Simulation summary

compound & symmetry & case & method & remark & result \\
\hline
SnAlNaTeSe3 & P1 & - & PBEsol & - & calculated smallest valence-to-conduction band gap at the same k-point 1.843 eV \\
Pt2Ti2GeSi & R3m & - & SevenNet-0 (machine-learned potential) & - & bulk elastic modulus 150 GPa \\
MoTiZr & P3m1 & - & r²SCAN & - & volume per atom 18.1 Å^3/atom \\
AlCoIrTa & R3m & (110) plane strained biaxially by -2% & HSE06 & - & magnetic moment per atom 0.00 μB per atom \\
ZnAuHfMg & F-43m & - & HSE06 & - & density of states N(E) averaged over approximately EF ± 0.2 eV 0.329 states/eV per atom; mean carrier speed at the Fermi energy 7.490 10⁵ m/s; shear modulus (VRH average) 46.35 GPa; Hill Young's modulus EH 121.8 GPa; elastic modulus C11 142.6 GPa; elastic modulus C12 92.15 GPa \\
Sn2Ir3Ti3Li3Si & Imm2 & - & PBEsol & doubtful & conduction-band effective mass 0.90 m_0 \\
AlLuY2O6 & R-3 & - & SevenNet-l3i5 (machine-learned potential) & - & E_form -3.35 eV atom⁻¹ \\
PbLi2GeCl6 & R3 & - & HISS & - & volume per atom 25.1 Å^3/atom \\
Al5P2SbAs2 & C2 & - & r²SCAN & - & harmonic average of the effective mass of holes over crystal directions 0.357 m_0; maximum phonon frequency at Γ (simulation cell) 414.7 cm-1; mixing energy relative to Al5P2As3 and Al5P2Sb3 in the C2 structure 10.38 meV/atom \\
In2GeS & R-3m & - & PET-MAD-S 1.6 (machine-learned potential) & - & bulk elastic modulus 60 GPa \\
Ti3Ge & Pm-3m & - & PBEsol & - & lowest ω_opt(Γ) (< 0 if imaginary) 203.9 cm-1 \\
In2YCsBr6 & R3 & - & HISS & - & lowest ω_opt(Γ) (< 0 if imaginary) 29.89 cm-1 \\